First-principles data

RPBE//rev-vdW-DF2 gives the reaction Al(CH3)Br* → Al(CH3)* + Br* on Al/Sc-terminated Al3Sc(111) an activation energy (E<sub>a</sub>) relative to the adsorbed reactant state of 0.19 eV.
optB88-vdW//rev-vdW-DF2 gives Al(CH<sub>3</sub>)<sub>2</sub>F* dissociation into Al(CH<sub>3</sub>)F* and CH<sub>3</sub>* on Mo(111) (remark: the same calculation in rev-vdW-DF2 missed its lab check; the saddle has no imaginary mode on a rigid slab) an activation energy (E<sub>a</sub>) relative to the adsorbed reactant state of 0.52 eV and an energy of the activated complex relative to the reactant in the gas phase of -2.39 eV.
rev-vdW-DF2 gives CH<sub>3</sub>N(CH<sub>3</sub>)CHC(CH<sub>3</sub>)(O)O* dissociation into CH<sub>3</sub>N(CH)CH<sub>3</sub>* and CH<sub>3</sub>C(O)O* on Cu(111) (remark: this method missed its lab check) an activation energy (E<sub>a</sub>) relative to the adsorbed reactant state of 0.53 eV.
RPBE//rev-vdW-DF2 predicts that the TiI₄* → TiI₃* + I* step on the Al-terminated γ-TiAl(110) slab (remark: may include the slab's own magnetism; an adsorbed state has a lower form, perhaps behind a barrier; DFT didn't follow the whole path) has an activation energy (E<sub>a</sub>) relative to the adsorbed reactant state of 0.22 eV.
rev-vdW-DF2 predicts that O<sub>2</sub>* → 2 O* on O-precovered Ru(10-15) (8.9 O/nm²) (surface cell area 1.35 nm²) (remark: this method missed its lab check on clean surfaces' barriers; the layer rearranges into a higher form than its reference, and a lower one may exist; the search may have missed a lower arrangement of the layer) has an activation energy (E<sub>a</sub>) relative to the adsorbed reactant state of 0.39 eV, a reverse barrier referenced to the products adsorbed separately of 2.38 eV and a ΔE<sub>a</sub>,app (covered − clean), with gas-phase reference states of 1.50 eV.
optB88-vdW//rev-vdW-DF2 predicts that the reaction CHCO* → CH* + CO* on Co(0001) (remark: the same calculation in rev-vdW-DF2 missed its lab check) has an activation energy (E<sub>a</sub>) relative to the adsorbed reactant state of 0.42 eV.
r2SCAN+rVV10//rev-vdW-DF2 gives the reaction Pt(acac)* → Pt* + acac* on Pt(111) (acac: acetylacetonate) (remark: the same calculation in rev-vdW-DF2 missed its lab check) an activation energy (E<sub>a</sub>) relative to the adsorbed reactant state of 0.67 eV.
r2SCAN+rVV10//rev-vdW-DF2 predicts that SiF<sub>3</sub>CH<sub>3</sub>* → CH<sub>3</sub>* + SiF<sub>3</sub>* on Ni-terminated δ-Ni<sub>2</sub>Si(100) (b < a < c) (remark: the same calculation in rev-vdW-DF2 missed its lab check) has an activation energy (E<sub>a</sub>) relative to the adsorbed reactant state of 0.65 eV and an energy of the activated complex relative to the reactant in the gas phase of 0.04 eV.
optB88-vdW//rev-vdW-DF2 predicts that the reaction Rh(Me-amd)(CO)* → Rh(Me-amd)* + CO* on Rh(111) (Me-amd: N,N'-dimethylacetamidinate) (remark: the same calculation in rev-vdW-DF2 missed its lab check; an earlier saddle may be higher; the top lies below the separated reactants or products) has an activation energy (E<sub>a</sub>) relative to the adsorbed reactant state of 0.47 eV.
optB88-vdW//rev-vdW-DF2 predicts that SiBrI(ads) → SiI(ads) + Br(ads) on Si-terminated TaSi<sub>2</sub>(10-12) (remark: the same calculation in rev-vdW-DF2 missed its lab check) has an activation energy (E<sub>a</sub>) relative to the adsorbed reactant state of 0.17 eV.
r2SCAN+rVV10//rev-vdW-DF2 gives the reaction Ti(HN(CH3)2)(N(CH3)2)2(NH2)(Cp)* → Ti(N(CH3)2)2(NH2)(Cp)* + HN(CH3)2* on N/Ti-terminated TiN(100) (remark: the same calculation in rev-vdW-DF2 missed its lab check) an activation energy (E<sub>a</sub>) relative to the adsorbed reactant state of 0.06 eV.
optB88-vdW//rev-vdW-DF2 predicts that the reaction MoCp2* → Mo(cyclo[CCHCHCHCH])(Cp)* + H* on Si-terminated tetragonal MoSi2(112) (remark: the same calculation in rev-vdW-DF2 missed its lab check; the barrier may be too low, as DFT didn't follow the whole path) has an activation energy (E<sub>a</sub>) relative to the adsorbed reactant state of 1.49 eV.
r2SCAN+rVV10//rev-vdW-DF2 gives CH<sub>3</sub>OH* dissociation into CH<sub>3</sub>* and OH* on W(110) (remark: the same calculation in rev-vdW-DF2 missed its lab check; a structure isn't fully relaxed) an activation energy (E<sub>a</sub>) relative to the adsorbed reactant state of 0.99 eV and an energy of the activated complex relative to the reactant in the gas phase of -0.06 eV.
rev-vdW-DF2 gives the reaction CH3CHC* → CH2CHC* + H* on Ir(211) (remark: this method missed its lab check) an activation energy (E<sub>a</sub>) relative to the adsorbed reactant state of 0.45 eV.
RPBE//rev-vdW-DF2 predicts that SiBrI<sub>2</sub>(ads) → SiI<sub>2</sub>(ads) + Br(ads) on Si-terminated Mo<sub>3</sub>Si(110) has an activation energy (E<sub>a</sub>) relative to the adsorbed reactant state of 0.42 eV.
RPBE//rev-vdW-DF2 gives the dissociation of adsorbed CH<sub>3</sub>CH<sub>2</sub>CH<sub>3</sub> into adsorbed CH<sub>3</sub>CH<sub>2</sub>CH<sub>2</sub> and H on the Al/Rh-terminated RhAl(110) surface (remark: the reactant is unbound in this method, so this means little) an activation energy (E<sub>a</sub>) relative to the adsorbed reactant state of 1.07 eV.
optB88-vdW//rev-vdW-DF2 predicts that HCO(ads) → CO(ads) + H(ads) on Al-terminated RuAl(100) (remark: the same calculation in rev-vdW-DF2 missed its lab check) has an activation energy (E<sub>a</sub>) relative to the adsorbed reactant state of 0.77 eV.
optB88-vdW//rev-vdW-DF2 gives SiCl<sub>3</sub>I(ads) → SiCl<sub>3</sub>(ads) + I(ads) on Si-terminated CoSi<sub>2</sub>(111) (remark: the same calculation in rev-vdW-DF2 missed its lab check) an activation energy (E<sub>a</sub>) relative to the adsorbed reactant state of 0.59 eV and an energy of the activated complex relative to the reactant in the gas phase of -0.02 eV.
rev-vdW-DF2 predicts that breakdown of CCC already adsorbed on Al/Ni-terminated NiAl(110) into C2* and adsorbed C (remark: this method missed its lab check) has an activation energy (E<sub>a</sub>) relative to the adsorbed reactant state of 1.16 eV.
rev-vdW-DF2 predicts that the reaction Ni(CO)* → Ni* + CO* on Ni/Si-terminated NiSi(111) precovered with 13.0 Si per nm² (surface cell area 1.16 nm²) (remark: this method missed its lab check on clean surfaces' barriers; only an estimate, as no saddle converged) has an activation energy (E<sub>a</sub>) relative to the adsorbed reactant state of 1.54 eV, a reverse barrier referenced to the products adsorbed separately of 0.53 eV and a ΔE<sub>a</sub>,app (covered − clean), with gas-phase reference states of 0.87 eV.
optB88-vdW//rev-vdW-DF2 gives the dissociation step MoO<sub>2</sub>(NH)Cl<sub>2</sub>(ad) → MoO<sub>2</sub>Cl<sub>2</sub>(ad) + NH(ad) on β-Mo<sub>2</sub>N(001) with mixed Mo/N termination (remark: the same calculation in rev-vdW-DF2 missed its lab check) an activation energy (E<sub>a</sub>) relative to the adsorbed reactant state of 1.33 eV.
rev-vdW-DF2 predicts that the reaction PH<sub>2</sub>(a) → PH(a) + H(a) on RhSi(011) in the MnP structure with Si termination (axes b < a < c) (remark: this method missed its lab check) has an activation energy (E<sub>a</sub>) relative to the adsorbed reactant state of 0.46 eV.
RPBE//rev-vdW-DF2 gives the reaction Pt(MeCp)(CH3)3* → Pt(cyclo[C(CH2)CHCHCHCH])(CH3)3* + H* on Si-terminated PtSi(011) (axes b < a < c) an activation energy (E<sub>a</sub>) relative to the adsorbed reactant state of 0.85 eV and an energy of the activated complex relative to the reactant in the gas phase of 0.92 eV.
optB88-vdW//rev-vdW-DF2 predicts that Al–ligand bond scission on Al-terminated Al₃Ti(110) (Al(N(CH₃)₂)Cl₂* → AlCl₂* + N(CH₃)₂*) (remark: the same calculation in rev-vdW-DF2 missed its lab check) has an activation energy (E<sub>a</sub>) relative to the adsorbed reactant state of 0.94 eV and an energy of the activated complex relative to the reactant in the gas phase of -1.54 eV.
RPBE//rev-vdW-DF2 gives the reaction Al(CH3)F* → AlF* + CH3* on Al/Co-terminated CoAl(110) an activation energy (E<sub>a</sub>) relative to the adsorbed reactant state of 0.37 eV.
RPBE//rev-vdW-DF2 gives the dissociation of adsorbed COH into adsorbed CO and H on the Al/Ir-terminated IrAl(110) surface (remark: the saddle is mainly another motion than the bond's breaking) an activation energy (E<sub>a</sub>) relative to the adsorbed reactant state of 0.82 eV.
optB88-vdW//rev-vdW-DF2 predicts that CH<sub>2</sub>C(CH<sub>2</sub>)NH<sub>2</sub>(ads) → CH<sub>2</sub>C(CH<sub>2</sub>)NH(ads) + H(ads) on Si-terminated NiSi<sub>2</sub>(111) (remark: the same calculation in rev-vdW-DF2 missed its lab check) has an activation energy (E<sub>a</sub>) relative to the adsorbed reactant state of 0.77 eV.
RPBE//rev-vdW-DF2 predicts that Al(CH<sub>3</sub>CH(CH<sub>2</sub>)CH<sub>3</sub>)2F → Al(CH<sub>3</sub>CH(CH<sub>2</sub>)CH<sub>3</sub>)2 + F (all species adsorbed, Al<sub>3</sub>Ta(110), Al termination) (remark: the top lies below the separated reactants or products) has an activation energy (E<sub>a</sub>) relative to the adsorbed reactant state of 0.62 eV and an energy of the activated complex relative to the reactant in the gas phase of 0.13 eV.
rev-vdW-DF2 gives SiClI<sub>2</sub>(ads) → SiClI(ads) + I(ads) on Si-terminated NbSi<sub>2</sub>(10-12) (remark: this method missed its lab check) an activation energy (E<sub>a</sub>) relative to the adsorbed reactant state of 0.08 eV.
optB88-vdW//rev-vdW-DF2 gives the reaction Ta((CH3)3CN)(N(CH3)2)(NH2)* → Ta((CH3)3CN)(N(CH3)2)* + NH2* on N-terminated ε-TaN(10-11) (remark: the same calculation in rev-vdW-DF2 missed its lab check) an activation energy (E<sub>a</sub>) relative to the adsorbed reactant state of 0.97 eV.
r2SCAN+rVV10//rev-vdW-DF2 gives the reaction cyclo[CH2CH2CH2CH2CHCH]* → cyclo[CH2CH2CH2CHCHCH]* + H* on Ru/Si-terminated CsCl-type RuSi(110) (remark: the same calculation in rev-vdW-DF2 missed its lab check) an activation energy (E<sub>a</sub>) relative to the adsorbed reactant state of 0.88 eV and an energy of the activated complex relative to the reactant in the gas phase of -0.15 eV.
RPBE//rev-vdW-DF2 predicts that the reaction HfI* → Hf* + I* on Si-terminated HfSi(210) (axes b < c < a) (remark: the top lies below the separated reactants or products) has an activation energy (E<sub>a</sub>) relative to the adsorbed reactant state of 0.91 eV.